DFT results

PBEsol on HSE06 geometries run on w-AlN, vanadium-on-Al substitution, charge +1, spin 1/2, about Cs symmetry, nucleus: Al with 4 N at 1.88 to 1.92 Å, 3.12 Å from the atom with the most spin (remark: not a gapped ground state in this method; sensitive to the k-mesh) finished: ²⁷Al CQ = 3.83 MHz, site spin magnetisation (Voronoi-cell integration) = 0.004 electrons
r2SCAN on HSE06 geometries run on α-Al₂O₃, Ru at an interstitial site, charge -1, spin 1/2, about C1 symmetry, nucleus: Al with 6 O at 1.80 to 1.99 Å, 4.55 Å from the atom with the most spin (remark: this charge is never the stable one) finished: ²⁷Al CQ = -4.76 MHz, site spin magnetisation (Voronoi-cell integration) = 0.008 electrons